Calculated properties

crystal & space group & system & method & result \\
\hline
Zr$_2$Te & Pnma & 300 K & r2SCAN meta-GGA & frequency below which phonons contribute 50% of κ$_L$ in 100 nm grains 66 cm^-1; frequency below which phonons contribute 90% of κ$_L$ in 100 nm grains 131 cm^-1 \\
CdMgTe$_2$ & Pmc2$_1$ & n-type carriers & r2SCAN + spin-orbit coupling & (PF/τ)_max (600 K, abs(S) ≥ 100 μV/K) 4.4 ×10¹⁰ W/(m K² s) \\